DFT results

* aqueous [Sr(C6H5O7)(OH)(H2O)4]²⁻, distorted square antiprismatic, singlet, ligand bound by 1 alcohol OH and 2 carboxyl O, protonated at coordinated alcohol O; ligand, in any protonation state: citrate: B3LYP-D4/C-PCM with no outer waters highest harmonic vibrational frequency 3844 1/cm
* indium(III) phosphide, sulfur–cadmium complex (SP–CdIn), charge 0, atom: P with 1 Cd at 2.52 Å and 3 In at 2.53 to 2.54 Å, 2.5 Å from the defect: PBEsol ΔSCF on r2SCAN geometries (remark: such values missed their lab check, which had only other elements; one k-point can split like atoms by about 0.3 eV) change in phosphorus 2p binding energy from its perfect-crystal value -0.21 eV
* decomposition of surface-bound CCHCHCHCO to surface-bound CCHCHCHC and oxygen adatom on Rh(100): harmonic transition-state theory on RPBE//rev-vdW-DF2 200 °C forward rate constant, log10(k/s⁻¹) 4.6, 300 °C forward rate constant, log10(k/s⁻¹) 6.1, 400 °C forward rate constant, log10(k/s⁻¹) 7.2, log10 of the backward rate constant in site⁻¹ s⁻¹ at 300 °C and unit coverages 5.0
* transition state for the gas-phase ligand-exchange reaction WO(CH₃)₃Cl + Al(CH₃)₃ → WO(CH₃)₄ + Al(CH₃)₂Cl, reaction path with spin multiplicity 1: ωB97X-D3(BJ) magnitude of the imaginary wavenumber 64 1/cm, oxygen–aluminum interatomic distance for the additional bond joining the reactants 1.76 Å, order of the additional oxygen-aluminum bond between the two reacting species from Mayer analysis 0.89, Hirshfeld partial charge summed over the first reactant's atoms -0.16 e
* (100) facet of LiF, ligand transfer F* + Zn(acac)2 → acac* + ZnF(acac), which hands acac to a top Li atom (originally bonded to 5 F), 1.18 nm² slab cell: rev-vdW-DF2//r2SCAN+rVV10 (remark: not checked against measurements; the ligand ends on another atom) overall reaction energy, separated reactants to separated products 1.45 eV
* 2H-MoSe2 (P63/mmc) with I on 1% of the Se sites (3.2×10²⁰ cm⁻³), bulk layered crystal, periodic array of neutral dopants, at the undoped r2SCAN+rVV10 lattice, no spin-orbit coupling: r2SCAN on r2SCAN+rVV10 geometries (remark: not checked against measurements) magnetic moment per impurity atom 0.28 Bohr magnetons, site-projected magnetic moment of I 0.01 Bohr magnetons, local magnetic moment on the neighbors of I 0.21 Bohr magnetons
* Mg (space group P63/mmc), (01-12) surface, 16.9 Å slab, with a stepped cut in a cell of 3.17 × 15.06 Å, for the outermost Mg atom: r2SCAN minimum Mg-Mg distance 3.085 Å
* (1̄11) face of monoclinic-phase HfO₂ hydroxylated to 2.3 terminal and 2.3 bridging OH nm⁻² with 2.3 coadsorbed H₂O nm⁻², surface O atom (bonded to Hf, and to Si of the adsorbate; accepting 2 H bonds from O; 0.4 Å below the adsorbate-free surface's top heavy atom) beside reacted SiCl4 (split into Cl3Si (on Hf and O) and Cl (with no bond to the surface)), surface coverage 0.76 nm⁻²: HSE06 ΔSCF on r2SCAN+rVV10 geometries (remark: its lab check passed, but had no case like this; other products may be lower) O 1s core ionization energy (relative to the vacuum level of the surface with no adsorbate, calibrated using one experimental peak) 535.07 eV, O 1s CLS relative to the substrate component 0.34 eV